First-principles data

When Br4 Cs1 In3 [Cmmm] is calculated with r²SCAN (remark: doubtful), the directional harmonic mean hole mass ⟨1/m_h*⟩⁻¹ is 0.369 m_0.

When Br2 Cd2 Cl4 K1 Rb1 [I4/mmm] is calculated with HLE17 (remark: doubtful), the directional harmonic mean hole mass ⟨1/m_h*⟩⁻¹ is 1.892 m_0.